| crystal | symmetry | case | method | result |
|---|---|---|---|---|
| AgTlGeBr6 | P312 | - | r2SCAN+SOC | direction-averaged hole mass mh (harmonic mean) 0.840 m_e |
| SiGe | P21 | -1% uniaxial strain along [100] | r²SCAN | E(ε) − E(0) 1.173 meV per atom; uniaxial stress (+ tensile, − compressive) -1.910 GPa |